formula & system & theory & remark & result \\
\hline
amorphous InGaZnO4 of low density (4.75 g/cm³) & Zn atom (bonded to 5 O at 1.95 to 2.13 Å), defect-free, quenched sample 1 & HSE06 on r²SCAN geometries & such values missed their lab check; a learned potential made the glass & ⁶⁷Zn quadrupole coupling constant (C_Q) 18.8 MHz \\
Ga-Zn-O in the amorphous phase (Ga:Zn at. ratio 2:1) & Zn atom (bonded to 4 O; to 5 O without the defect; 2.57 Å from the defect) at an O vacancy (charge +2; the missing O was bonded to 2 Ga and 2 Zn; nearest metals Ga at 1.8 Å, Zn at 2.3 Å, Zn at 2.6 Å, Ga at 2.6 Å and Zn at 3.0 Å) & r²SCAN & such values missed their lab check; a learned potential made the glass; includes a lasting rearrangement of the glass & ⁶⁷Zn quadrupole coupling constant (C_Q) 23.2 MHz; quadrupolar asymmetry 0.56 \\
amorphous phase of In-Ga-Zn-O with 3:1:1 cation stoichiometry & Zn atom (bonded to 5 O; 3.74 Å from the defect) at interstitial H (charge -1; as H on metal; nearest metals In at 1.9 Å, In at 1.9 Å, Ga at 2.7 Å, Zn at 3.0 Å and Zn at 3.0 Å) & HSE06 on r²SCAN geometries & such values missed their lab check; a learned potential made the glass; usually not the lowest form at this charge; includes a lasting rearrangement of the glass & ⁶⁷Zn quadrupole coupling constant (C_Q) -21.6 MHz \\
In-Zn-O in the amorphous phase (In:Zn at. ratio 1:5) & Zn atom (bonded to 4 O at 1.92 to 1.98 Å), pristine, quenched model 1 & HSE06 on r²SCAN geometries & such values missed their lab check; a learned potential made the glass & ⁶⁷Zn quadrupole coupling constant (C_Q) 17.2 MHz \\
amorphous In-Ga-Zn oxide (In:Ga:Zn = 1:1:4) & Zn atom (bonded to 4 O at 1.92 to 2.00 Å), defect-free, quenched sample 4 & LAK on r²SCAN geometries & such values missed their lab check; a learned potential made the glass & ⁶⁷Zn quadrupole coupling constant (C_Q) -14.4 MHz \\
amorphous phase of In-Ga-Zn-O with 2:1:2 cation stoichiometry & Zn atom (bonded to 4 O; 3.95 Å from the defect) at interstitial H (charge +1; as a hydroxyl; nearest metals Zn at 2.5 Å, Zn at 2.6 Å, In at 2.8 Å, Zn at 2.9 Å and Zn at 3.0 Å) & r²SCAN & such values missed their lab check; a learned potential made the glass & ⁶⁷Zn quadrupole coupling constant (C_Q) 21.5 MHz; quadrupolar asymmetry 0.42 \\
amorphous In-Ga-Zn oxide (In:Ga:Zn = 5:1:3) & Zn atom (bonded to 4 O; 3.78 Å from the defect) at an O vacancy holding one H (charge +1; as H on metal; the missing O was bonded to 3 In and 1 Ga; nearest metals Ga at 1.8 Å, In at 2.2 Å, In at 2.3 Å, In at 2.3 Å and In at 3.4 Å) & LAK on r²SCAN geometries & such values missed their lab check; a learned potential made the glass & ⁶⁷Zn quadrupole coupling constant (C_Q) 25.6 MHz \\
In-Zn-O in the amorphous phase (In:Zn at. ratio 1:2) & Zn atom (bonded to 3 O; to 4 O without the defect; 3.93 Å from the defect) at interstitial H (charge -1; as a hydroxyl; nearest metals Zn at 2.4 Å, In at 2.4 Å, In at 2.8 Å, Zn at 3.0 Å and In at 3.0 Å) & HSE06 on r²SCAN geometries & such values missed their lab check; a learned potential made the glass; it may ionize in a larger cell; metals trap two of the electrons, and in HSE06 such forms are almost never as stable as charge +1 & ⁶⁷Zn quadrupole coupling constant (C_Q) 10.4 MHz \\
amorphous phase of In-Ga-Zn-O with 5:1:6 cation stoichiometry & Zn atom (bonded to 4 O; 3.57 Å from the defect) at an O vacancy holding one H (charge -1; as H on metal; the missing O was bonded to 1 In, 1 Ga and 2 Zn; nearest metals Zn at 1.9 Å, Ga at 1.9 Å, In at 2.2 Å, Zn at 2.3 Å and Zn at 3.4 Å) & r²SCAN & such values missed their lab check; a learned potential made the glass; it may ionize in a larger cell; metals trap two of the electrons, and in HSE06 such forms are almost never as stable as charge +1 & ⁶⁷Zn quadrupole coupling constant (C_Q) 20.5 MHz; quadrupolar asymmetry 0.46 \\
amorphous In-Zn oxide (In:Zn = 1:1) & Zn atom (bonded to 4 O at 1.90 to 2.07 Å), defect-free, quenched sample 4 & r²SCAN & such values missed their lab check; a learned potential made the glass & ⁶⁷Zn quadrupole coupling constant (C_Q) 16.6 MHz; quadrupolar asymmetry 0.80 \\
amorphous phase of In-Ga-Zn-O with 3:1:2 cation stoichiometry & Zn atom (bonded to 4 O; to 5 O without the defect; 2.66 Å from the defect) at an O vacancy holding one H (charge -1; as H on metal; the missing O was bonded to 2 In and 2 Zn; nearest metals In at 1.3 Å, In at 1.7 Å, In at 2.8 Å, Zn at 3.8 Å and Ga at 3.8 Å) & r²SCAN & such values missed their lab check; a learned potential made the glass; metals trap two of the electrons, and in HSE06 such forms are almost never as stable as charge +1 & ⁶⁷Zn quadrupole coupling constant (C_Q) -14.5 MHz; quadrupolar asymmetry 0.26 \\
amorphous In-Ga-Zn oxide (In:Ga:Zn = 1:3:6) & Zn atom (bonded to 4 O; 3.58 Å from the defect) at interstitial H (charge -1; as H on metal; nearest metals Zn at 1.6 Å, Ga at 2.4 Å, Zn at 2.8 Å, Zn at 2.9 Å and Zn at 3.0 Å) & LAK on r²SCAN geometries & such values missed their lab check; a learned potential made the glass; usually not the lowest form at this charge & ⁶⁷Zn quadrupole coupling constant (C_Q) 33.0 MHz \\
amorphous phase of In-Ga-Zn-O with 4:2:3 cation stoichiometry & Zn atom (bonded to 4 O; 2.89 Å from the defect) at an O vacancy holding one H (charge -1; as H on metal; the missing O was bonded to 1 In, 1 Ga and 2 Zn; nearest metals In at 1.4 Å, In at 2.1 Å, In at 2.1 Å, Zn at 3.0 Å and Ga at 3.4 Å) & HSE06 on r²SCAN geometries & such values missed their lab check; a learned potential made the glass; metals trap two of the electrons, and in HSE06 such forms are almost never as stable as charge +1 & ⁶⁷Zn quadrupole coupling constant (C_Q) 37.6 MHz \\
Ga-Zn-O in the amorphous phase (Ga:Zn at. ratio 1:5) & Zn atom (bonded to 4 O; 2.67 Å from the defect) at interstitial H (charge +1; as a hydroxyl; nearest metals Zn at 2.3 Å, Zn at 2.4 Å, Zn at 2.5 Å, Zn at 2.7 Å and Zn at 2.7 Å) & LAK on r²SCAN geometries & such values missed their lab check; a learned potential made the glass; includes a lasting rearrangement of the glass; the sign means little, as η is near 1 & ⁶⁷Zn quadrupole coupling constant (C_Q) 17.5 MHz \\
Ga-Zn-O in the amorphous phase (Ga:Zn at. ratio 5:1) & Zn atom (bonded to 5 O at 2.03 to 2.16 Å), pristine, quenched model 1 & HSE06 on r²SCAN geometries & such values missed their lab check; a learned potential made the glass & ⁶⁷Zn quadrupole coupling constant (C_Q) 9.6 MHz \\
amorphous In-Zn oxide (In:Zn = 1:3) & Zn atom (bonded to 4 O; 3.62 Å from the defect) at an O vacancy (charge 0; the missing O was bonded to 1 In and 3 Zn; nearest metals Zn at 1.7 Å, Zn at 1.9 Å, In at 2.2 Å, Zn at 2.4 Å and Zn at 3.1 Å) & LAK on r²SCAN geometries & such values missed their lab check; a learned potential made the glass; it may ionize in a larger cell; the sign means little, as η is near 1 & ⁶⁷Zn quadrupole coupling constant (C_Q) 15.7 MHz \\
amorphous phase of In-Ga-Zn-O with 1:3:2 cation stoichiometry & Zn atom (bonded to 4 O at 1.96 to 2.04 Å), pristine, quenched model 7 & r²SCAN & such values missed their lab check; a learned potential made the glass & ⁶⁷Zn quadrupole coupling constant (C_Q) 31.0 MHz; quadrupolar asymmetry 0.09 \\
amorphous phase of In-Ga-Zn-O with 3:2:1 cation stoichiometry & Zn atom (bonded to 4 O; 3.29 Å from the defect) at interstitial H (charge -1; as a hydroxyl; nearest metals Zn at 2.6 Å, Ga at 2.6 Å, In at 2.8 Å, Ga at 2.9 Å and Zn at 3.3 Å) & HSE06 on r²SCAN geometries & such values missed their lab check; a learned potential made the glass; metals trap two of the electrons, and in HSE06 such forms are almost never as stable as charge +1; includes a lasting rearrangement of the glass & ⁶⁷Zn quadrupole coupling constant (C_Q) 23.7 MHz \\
amorphous phase of In-Ga-Zn-O with 1:2:1 cation stoichiometry & Zn atom (bonded to 4 O; to 5 O without the defect; 3.59 Å from the defect) at an O vacancy holding one H (charge -1; as H on metal; the missing O was bonded to 1 In and 2 Ga; nearest metals Ga at 1.9 Å, In at 2.5 Å, Ga at 2.7 Å, In at 3.0 Å and In at 3.6 Å) & HSE06 on r²SCAN geometries & such values missed their lab check; a learned potential made the glass; metals trap two of the electrons, and in HSE06 such forms are almost never as stable as charge +1; includes a lasting rearrangement of the glass & ⁶⁷Zn quadrupole coupling constant (C_Q) 36.8 MHz \\
amorphous phase of In-Ga-Zn-O with 1:1:2 cation stoichiometry & Zn atom (bonded to 4 O at 1.90 to 2.03 Å), pristine, quenched model 4 & r²SCAN & such values missed their lab check; a learned potential made the glass; the sign means little, as η is near 1 & ⁶⁷Zn quadrupole coupling constant (C_Q) -18.9 MHz; quadrupolar asymmetry 0.97 \\
In-Zn-O in the amorphous phase (In:Zn at. ratio 2:1) & Zn atom (bonded to 4 O; 3.45 Å from the defect) at an O vacancy (charge +2; the missing O was bonded to 3 In; nearest metals In at 2.2 Å, In at 2.4 Å, In at 2.6 Å, In at 3.2 Å and Zn at 3.3 Å) & LAK on r²SCAN geometries & such values missed their lab check; a learned potential made the glass & ⁶⁷Zn quadrupole coupling constant (C_Q) 27.5 MHz \\
amorphous phase of In-Ga-Zn-O with 2:1:3 cation stoichiometry & Zn atom (bonded to 4 O; 3.58 Å from the defect) at interstitial H (charge +1; as a hydroxyl; nearest metals Ga at 2.4 Å, In at 2.6 Å, In at 2.7 Å, In at 2.8 Å and In at 3.1 Å) & HSE06 on r²SCAN geometries & such values missed their lab check; a learned potential made the glass & ⁶⁷Zn quadrupole coupling constant (C_Q) -33.2 MHz \\